Simulation summary

transition-state theory on RPBE//r²SCAN+rVV10 predicts that the reaction O-Hf(NEtMe)3* → O-Hf(NEtMe)(NMeCHMe)* + HNEtMe (hydrogen transfer between ligands; following O-H* + Hf(NEtMe)4 → O-Hf(NEtMe)3* + HNEtMe; the grafted Hf is bonded to one O and one OH of the surface) on SiO2(101) surface (α-cristobalite) bearing 4.9 OH/nm² as single silanols (in-plane supercell area 1.63 nm²) (remark: not checked against measurements; the products lie above the transition state) has a common logarithm of the reaction rate constant over the barrier (s⁻¹) at T = 100 °C of -5.9, a common logarithm of the reaction rate constant over the barrier (s⁻¹) at T = 200 °C of -1.9, a common logarithm of the reaction rate constant over the barrier (s⁻¹) at T = 300 °C of 0.7 and a common logarithm of the reaction rate constant over the barrier (s⁻¹) at T = 400 °C of 2.6.
transition-state theory on HSE06-D3(BJ)//r²SCAN+rVV10 predicts that the reaction SiCl3* → SiCl2* + Cl* (decomposition of an adsorbed fragment; the group's Cl moves to a surface Ge atom that is two bonds from its site, and its Si atom bonds to a surface Ge atom that is two bonds from its site) at the two atoms of one dimer (Ge-SiCl3 and Ge-Cl) on otherwise clean Si(001)-2×1, with its top layer of Ge (2.36 nm² cell) (remark: r2SCAN+rVV10 missed its lab check on barriers; a state with two lone dangling bonds may have a lower, spin-polarized form) has a common logarithm of the reaction rate constant over the barrier (s⁻¹) at T = 400 °C of 3.3, a common logarithm of the reaction rate constant over the barrier (s⁻¹) at T = 600 °C of 5.6, a common logarithm of the reaction rate constant over the barrier (s⁻¹) at T = 800 °C of 7.0 and a common logarithm of the reaction rate constant over the barrier (s⁻¹) at T = 1000 °C of 8.0.
transition-state theory on HSE06-D3(BJ)//r²SCAN+rVV10 gives the etch step (*Si)2SiBr2 → the surface without it + SiBr2(g) (SiBr2 leaving; once the site has reacted with 1 HBr) on (2×1)-reconstructed Si(100) carrying one Br on every dimer atom (1.18 nm² slab cell) (remark: r2SCAN+rVV10 missed its lab check on barriers; includes the strain of a crowded layer; the products lie above the transition state) a log10(k [s⁻¹]) of the activated step at 25 °C of -18.7, a log10(k [s⁻¹]) of the activated step at 250 °C of -4.6 and a log10(k [s⁻¹]) of the activated step at 600 °C of 2.9.
transition-state theory on rev-vdW-DF2//r²SCAN+rVV10 gives the reaction SiH2Cl2(g) → SiH2Cl* + Cl* (dissociative adsorption) at the two atoms of one dimer (bare Si and bare Si) on otherwise H-covered Si(001)-2×1, with one Sn atom in the nearest like top site that isn't bonded to the site (2.36 nm² cell) (remark: r2SCAN+rVV10 missed its lab check on barriers) a base-10 logarithm of the rate constant (s⁻¹) at 800 °C, with the adsorbed state as the initial state of 11.4 and a base-10 logarithm of the rate constant (s⁻¹) at 1000 °C, with the adsorbed state as the initial state of 11.5.
transition-state theory on ωB97M-V//r²SCAN+rVV10 predicts that the reaction O-H* + SiH3(NiPr2) → O-SiH3* + HNiPr2 (first ligand exchange) on Ge(100) (2×1) dimer surface, one OH and one H per dimer, OH on the same-side atom of successive dimers (in-plane supercell area 1.28 nm²) (remark: r2SCAN+rVV10 missed its lab check on barriers; a higher saddle may lie on the way) has a base-10 logarithm of the rate constant (s⁻¹) at 100 °C, with the adsorbed state as the initial state of 3.8, a base-10 logarithm of the rate constant (s⁻¹) at 200 °C, with the adsorbed state as the initial state of 5.5, a base-10 logarithm of the rate constant (s⁻¹) at 300 °C, with the adsorbed state as the initial state of 6.7 and a base-10 logarithm of the rate constant (s⁻¹) at 400 °C, with the adsorbed state as the initial state of 7.4.
transition-state theory on ωB97M-V//r²SCAN+rVV10 predicts that the reaction O-H* + HfCl4 → O-HfCl3* + HCl (first ligand exchange) on amorphous HfO2 with 6.7 OH per nm² (1.19 nm² cell) (remark: r2SCAN+rVV10 missed its lab check on barriers; one patch of a glass that a learned potential made; the products lie above the transition state) has a base-10 logarithm of the rate constant (s⁻¹) at 100 °C, with the adsorbed state as the initial state of -4.6, a base-10 logarithm of the rate constant (s⁻¹) at 200 °C, with the adsorbed state as the initial state of -1.1, a base-10 logarithm of the rate constant (s⁻¹) at 300 °C, with the adsorbed state as the initial state of 1.2 and a base-10 logarithm of the rate constant (s⁻¹) at 400 °C, with the adsorbed state as the initial state of 2.8.
transition-state theory on r²SCAN+rVV10 gives the reaction Si2H6(g) → SiH3* + SiH3* (dissociative adsorption) at the two atoms of one dimer (bare Si and bare Si) on otherwise H-covered Si(001)-2×1, with one As atom in the nearest like top site that isn't bonded to the site (no H on As, 2.36 nm² cell) (remark: this method missed its lab check on barriers) a base-10 logarithm of the rate constant (s⁻¹) at 800 °C, with the adsorbed state as the initial state of 10.5 and a base-10 logarithm of the rate constant (s⁻¹) at 1000 °C, with the adsorbed state as the initial state of 10.9.
transition-state theory on HSE06-D3(BJ)//r²SCAN+rVV10 predicts that the ligand transfer F* + Hhfac → hfac* + HF, which hands hfac to a top Hf atom (originally bonded to 6 F) on HfF4 (100) (1.52 nm² slab cell) (remark: r2SCAN+rVV10 missed its lab check on barriers; the products lie above the transition state) has a base-10 logarithm of the forward rate constant in s⁻¹ at 150 °C, with the adsorbed state as the initial state of 6.3, a base-10 logarithm of the forward rate constant in s⁻¹ at 250 °C, with the adsorbed state as the initial state of 7.5 and a base-10 logarithm of the forward rate constant in s⁻¹ at 350 °C, with the adsorbed state as the initial state of 8.4.
transition-state theory on HSE06-D3(BJ)//r²SCAN+rVV10 with a ωB97M-V cluster correction gives the reaction N-SiH2I* + NH2 → N-SiHI* + NH3 (hydrogen abstraction by a radical; following N-H* + SiH2I2 → N-SiH2I* + HI; the grafted Si is bonded to one NH of the surface) on (0001) face of β-Si3N4 bearing 6.0 NH2 and 6.0 NH per 100 Å² (A_cell = 1.50 nm²) (remark: not checked against measurements) a log_10 k(300 °C) for barrier crossing by the adsorbed reactant (k in s⁻¹) of 9.9 and a log_10 k(400 °C) for barrier crossing by the adsorbed reactant (k in s⁻¹) of 10.2.
transition-state theory on RPBE//r²SCAN+rVV10 gives the reaction CH3* + H* → CH4(g) (recombinative desorption) at two bonded surface atoms (Ga-CH3 and N-H) on otherwise clean GaN(11-20) (1.14 nm² cell) (remark: r2SCAN+rVV10 missed its lab check on barriers) a common logarithm of the reaction rate constant over the barrier (s⁻¹) at T = 700 °C of 3.0, a common logarithm of the reaction rate constant over the barrier (s⁻¹) at T = 900 °C of 4.7 and a common logarithm of the reaction rate constant over the barrier (s⁻¹) at T = 1100 °C of 5.9.
transition-state theory on r²SCAN+rVV10 gives the reaction CH3* → CH2* + H* (decomposition of an adsorbed fragment; the group's H moves to a surface C atom that is bonded to its site) at two bonded surface atoms (Si-CH3 and bare C) on 4H-SiC (11-20) surface with the remaining sites H-covered (in-plane supercell area 1.07 nm²) (remark: this method missed its lab check on barriers) a common logarithm of the reaction rate constant over the barrier (s⁻¹) at T = 1100 °C of 6.5, a common logarithm of the reaction rate constant over the barrier (s⁻¹) at T = 1350 °C of 7.5 and a common logarithm of the reaction rate constant over the barrier (s⁻¹) at T = 1600 °C of 8.3.